| Formula | Space group | Method | Calculated minimum direct band gap [eV] |
|---|---|---|---|
| CdZn3SeTe3 | Amm2 | PBEsol+D3(BJ) | 0.943 |